Simulation summary

The reaction HfCp(OMe)3 → Hf(C5H5)(OMe)2* + OMe* (HfCp(OMe)3 = (cyclopentadienyl)trimethoxohafnium) on amorphous HfO2 with 6.7×10¹⁴ OH/cm² (in-plane cell area 1.19 nm², pressure of the gas 10 Pa) was studied in transition-state theory on r2SCAN+rVV10 (remark: this method missed its lab check on sticking probabilities; a lower path may exist; one patch of a glass that a learned potential made; with estimated vibrations), where its log10 of the frequency factor for reaction of the adsorbed molecule in s⁻¹ at 250 °C equals 13.7 and its decadic logarithm of the rate coefficient in s⁻¹ for reaction out of the adsorbed state at 250 °C equals 1.1. the gas-phase reaction TeH(NEtMe) → TeH(NHMe) + C2H4 was studied in PBE0-D3(BJ) (remark: not checked against measurements), where its molar enthalpy of reaction, Δ_rH_m, at 298 K equals 94.5 kJ mol⁻¹ and its entropy of reaction at 298 K and 1 bar equals 162 J/(mol K). Within a mean-field microkinetic model on r2SCAN+rVV10//rev-vdW-DF2 (worse than guessing on published processes), Ru thermal ALD on Ru(0001) with Ru(DMBD)(CO)3 as the precursor and N2O as the co-reactant (doses: 10 Pa for 2 s then 100 Pa for 10 s, with 5 s purges, dmbd: 2,3-dimethylbutadiene) (remark: this model missed its lab check; the model has no sink for the precursor's carbon, so any that stays limits growth) is found to have a minimum ALD-window substrate temperature (50–400 °C scanned) of 350 °C. Within HSE06-D3(BJ)//r2SCAN+rVV10, bis(cyclopentadienyl)dimethylhafnium adsorbed on a full inhibitor layer of acetylacetone (enol) (bound by Hacac + NH2* → C5H7O2* + NH3; 3.4 per nm²), less one molecule per cell, on a-Si3N4 surface bearing 4.3 NH2 groups and 4.3 NH groups per nm² (1.16 nm² periodic slab model) (remark: not checked against measurements; one patch of a glass that a learned potential made; the slab has a lower form) is found to have a non-dissociative adsorption energy (negative if bound) of -0.80 eV. Within r2SCAN meta-GGA, the interstitial-interstitial C–N complex in Ir (iridium) (Fm-3m) (108-site supercell, C–N distance 2.16 Å, 3 shared host neighbors, C coordinated by 6 Ir and N by 4 Ir) (remark: not checked against measurements; may not be converged with the cell's size) is found to have an Eb (positive if bound) of -1.335 eV. The vacancy–chlorine complex (V(O)–Cl(O)) in monoclinic zirconium oxide (charge -2, spin 1/2, on the O site with 4 Zr at a mean 2.21 Å and the O site with 3 Zr at a mean 2.09 Å, about C1 symmetry, nucleus: Zr with 6 O at 2.08 to 2.28 Å, 3.28 Å from the atom with the most spin) was studied in r2SCAN on HSE06 geometries (remark: hardly checked against measurements for such a metal; the orbital term is left out, and may be large; the isotropic part lacks core polarization; in a test radical the isotropic part was over 25% off the all-electron value), where its axial hyperfine parameter b of ⁹¹Zr (defined by A∥ = a + 2b) equals 4.05 MHz. polar orthorhombic Hf0.5Zr0.5O2 (space group 29) with cation-site Y at 6.25% and compensating O vacancies on 1.56% of the O sublattice (film orientation (111), biaxial strain +2%, one Hf15Zr15Y2O63 SQS, switching path: uniform, via Pbcm, oxygen through the cation planes) was studied in r2SCAN meta-GGA (remark: the same calculation in r2SCAN+rVV10 missed its lab check; real films switch at far lower fields), where its forward intrinsic coercive field (maximum-slope estimate from the switching path) equals 19.0 MV/cm and its intrinsic Ec from the steepest slope of the path (backward) equals 17.6 MV/cm. A Ga atom (bonded to 4 O at 1.86 to 1.93 Å and 1 F at 1.91 Å; bonded to the added F; 0.8 Å into the amorphous InGaZnO4 from the interface) at an O vacancy with added F (charge +1; 2.3 Å into the amorphous InGaZnO4 from the interface) in a stack of Al2O3 on InGaZnO4 (both amorphous) was studied in PBEsol ΔSCF on HSE06 geometries (remark: atoms' shifts narrowly missed their lab check; one small model of the interface), where its Ga 2p CLS vs. the same atom with the defect absent equals 0.64 eV, its Ga 2p ΔBE, initial-state part (with defect minus without, same atom) equals 0.47 eV and its screening part of the defect-induced Ga 2p core-level shift (same atom, with vs. without the defect) equals 0.17 eV. Within RPBE//r2SCAN+rVV10, the etch step (*O)3SiF + CH3F(g) → (*O)2SiF2 + *OCH3 (CH3F breaking the Si-O back bond) on α-cristobalite SiO2(101) surface with a coverage of 4.9 F/nm² (lateral cell size: 1.63 nm²) (remark: not checked against measurements) is found to have a reactant adsorption energy (negative if bound) of 0.10 eV and a product energy minus the sum of the isolated reactant energies of 0.98 eV. Within ωB97X-D3(BJ), the gas-phase reaction Mo(cyclo[CH2CHCHCHCHCHCH])(CO)2 + cyclo[NHSiH2NHSiH2] → MoH(cyclo[CH2CHCHCHCHCHCH])(cyclo[NSiH2NHSiH2])(CO)2 (second reactant: a molecular model of a silazane ring of two Si; surface modeled: silicon nitride) is found to have a Hirshfeld partial charge on the Mo atom of the first reactant of 0.37 e. SiClCH2CHCH2_ads → SiCH2CHCH2_ads + Cl_ads on silicon-terminated CoSi2(111) was studied in RPBE//rev-vdW-DF2 (remark: the saddle has no imaginary mode on a rigid slab), where its ETS − EIS, with the adsorbed reactant as initial state equals 0.86 eV. Si-substituted wurtzite AlN (cation-site fraction 6.25%) with compensating cation vacancies (cation-site fraction 2.08%) ((0001) thin film under -1% biaxial strain, one quasirandom Al44Si3N48 supercell) was studied in DFT (PBEsol) (remark: not checked against measurements), where its longitudinal bulk acoustic wave velocity along the c axis, open circuit equals 10.95 km s⁻¹.